[HSE] In2GaAlO6 in P-6m2: calculated direct band gap = 3.880 eV
[PBE+D3(BJ)] 3R-MoS2 in R3m, +0.75% biaxial strain in the (0001) plane: cell length a = 3.176 Å, cell length c = 17.89 Å, mass density = 5.104 g/cc, mean nearest-neighbour distance = 2.404 Å, distance from molybdenum to the closest atom in its first coordination shell = 2.404 Å, longest Mo–neighbour distance in the first coordination sphere = 2.405 Å [experiment: unstrained MoS2 (3R, R3m): density 5.0098 g/cm³ (single crystal); unstrained MoS2 (rhombohedral, R3m): a = 3.16, c = 18.45 Å]